| formula | symmetry | theory | atomic volume [Å³/atom] |
|---|---|---|---|
| TiGe3O8 | Immm | DFT (PBEsol) | 10 |